First-principles data

| Crystal | Space group | Case | Functional | Remark | Result |
|---|---|---|---|---|---|
| TiNb₆Ga intermetallic | Amm2, no. 38 | - | r²SCAN | - | density of states within about 0.2 eV of the Fermi energy 1.067 states/eV per atom |
| Nb3Pd | Pm-3n | - | r²SCAN | - | density of states within about 0.2 eV of the Fermi energy 1.117 states/eV per atom; G_VRH 76.86 GPa; Hill-averaged Young's modulus 204.0 GPa; C11 359.6 GPa; C12 115.8 GPa; C44 55.94 GPa |
| Cu3Au-type TiPt₃ | - | pressure: 8 GPa | MS-PBEl | - | density of states within about 0.2 eV of the Fermi energy 0.327 states/eV per atom; average Fermi velocity 3.138 10⁵ m/s |
| thallium bismuth antimonide (Tl₄BiSb₃) | I4/mmm, no. 139 | - | HSE06+D3(BJ) | - | density of states within about 0.2 eV of the Fermi energy 0.383 states/eV per atom |
| Mn₄TlAl intermetallic | Cmmm, no. 65 | - | GGA-PBEsol | - | density of states within about 0.2 eV of the Fermi energy 0.966 states/eV per atom; G_VRH 91.75 GPa; Hill-averaged Young's modulus 236.7 GPa; Poisson's ratio from the Hill-averaged bulk and shear moduli 0.290; longitudinal sound speed in the polycrystalline material 5.634 km/s; isotropic aggregate VS 3.064 km/s |
| MnPt₅ intermetallic | Cmmm, no. 65 | ε_biax = +2% in the (010) plane, all other strains zero | GGA-PBEsol | - | density of states within about 0.2 eV of the Fermi energy 1.077 states/eV per atom; spin polarization around the Fermi energy 21.32 %; max. atomic spin moment ms 3.823 Bohr magnetons; mean in-plane stress σ∥ (positive = tensile) 10.02 GPa |
| molybdenum aluminum boride (MoAlB₄) | P6/mmm, no. 191 | - | rVV10 | - | density of states within about 0.2 eV of the Fermi energy 0.384 states/eV per atom |
| BaMg2InGa | I4mm | - | AM05 | - | density of states within about 0.2 eV of the Fermi energy 0.500 states/eV per atom |
| Al₅As₂Sb₃ | R-3m, no. 166 | -1% (11-20) biaxial strain | HSE | - | density of states within about 0.2 eV of the Fermi energy 0.342 states/eV per atom; elastic strain energy 1.431 meV per atom; mean in-plane stress σ∥ (positive = tensile) -1.141 GPa |
| Fe2Si | P-3m1 | +1% biaxial strain in the (0001) plane, other dimensions held | GGA-PBEsol | - | density of states within about 0.2 eV of the Fermi energy 0.587 states/eV per atom; spin polarization around the Fermi energy 51.23 %; max. atomic spin moment ms 2.573 Bohr magnetons; elastic strain energy 4.068 meV per atom; mean in-plane stress σ∥ (positive = tensile) 6.091 GPa |
| Au₂GeTe₃ | Imm2, no. 44 | - | HSE | - | density of states within about 0.2 eV of the Fermi energy 0.142 states/eV per atom |
| Sc2GeSb | R-3m | - | r²SCAN | - | density of states within about 0.2 eV of the Fermi energy 0.531 states/eV per atom; average Fermi velocity 5.272 10⁵ m/s |
| TaAgNi2 | I4/mmm | - | DFT-LDA | - | density of states within about 0.2 eV of the Fermi energy 0.958 states/eV per atom; average Fermi velocity 2.390 10⁵ m/s |
| D022 VNi₃ | I4/mmm, no. 139 | +1.5% (001) biaxial strain | TM | - | density of states within about 0.2 eV of the Fermi energy 0.641 states/eV per atom; average Fermi velocity 2.740 10⁵ m/s; elastic strain energy 4.824 meV per atom; mean in-plane stress σ∥ (positive = tensile) 4.746 GPa |
| hafnium vanadium nitride (Hf₃VN) | Pm-3m, no. 221 | - | r2SCAN+SOC | doubtful: a missing or small moment may come from starting with too little spin, or none | density of states within about 0.2 eV of the Fermi energy 0.700 states/eV per atom |
| CaScNi2Ga2 | P-3m1 | - | DFT-LDA | - | density of states within about 0.2 eV of the Fermi energy 0.720 states/eV per atom |